DFT results

* tetragonal CHN [I4mm], under 4 GPa pressure: r2SCAN+D3(BJ) mean electron effective mass 1.10 m_e
* Ti2ZrCaO7 [C2]: optB88-vdW mean electron effective mass 2.44 m_e